1. PbLa2I2 (P-3m1): r²SCAN+rVV10 effective mass of electrons 0.37 m0
2. Li3Ce2ScSe6 (C2/m): DFT-r2SCAN effective mass of electrons 0.82 m0